First-principles data

## gaseous Ir(allyl)(CO)2, name: (allyl)dicarbonyliridium
ωB97M-V//ωB97X-D3(BJ) results
Ir 5d character of the orbital vacated on vertical ionization: 80 %
Ir 6s character of the orbital vacated on vertical ionization: 15 %
RMS radius of the orbital vacated by vertical ionization: 1.3 angstrom

## amorphous In-Zn-O with In:Zn = 1:5, Zn atom (with a share of the trapped electrons; neighbours O at 1.93, 2.01 and 2.13 Å; nearest metal Zn at 2.66 Å; 1.6 Å from the defect) at an O vacancy (charge 0; the missing O was bonded to 1 In and 3 Zn; nearest metals Zn at 1.6 Å, Zn at 1.7 Å, In at 2.2 Å, Zn at 2.6 Å and Zn at 3.1 Å)
r²SCAN ΔSCF results
remark: not checked against measurements; a learned potential made the glass
ΔEB(Zn 2p) with respect to the pristine-film Zn average: 0.05 eV